Calculated properties

Formula	Symmetry	Theory	Result
CuInTe<sub>3</sub>Zr	Cmcm	HSE06	calculated VBM–CBM gap 0.11 eV
Ba3Au4Si4	C2/m	r²SCAN	intraband plasma frequency 3.15 eV; root-mean-square Fermi velocity 4.26 ×10⁵ m/s; λ × ρ<sub>0</sub> 22.3 ×10⁻¹⁶ Ω m²; plasma frequency along the direction where it is lowest 2.82 eV; maximum Drude plasma frequency 3.72 eV; ρ<sub>0λ</sub> along the best axis 16.8 ×10⁻¹⁶ Ω m²
orthorhombic CaO<sub>3</sub>Zr	Pnma	GW (G₀W₀@r2SCAN)	calculated direct band gap 6.27 eV; spectral weight of the quasiparticle peak at the VBM 0.77; Z<sub>CBM</sub> 0.82; calculated band-gap energy (incl. SOC) 6.26 eV; calculated direct band gap with SOC 6.26 eV
RhIr3Ga4	P4/mmm	r²SCAN	shortest Ir–Ga distance 2.61 Å; shortest Rh–Ga distance 2.61 Å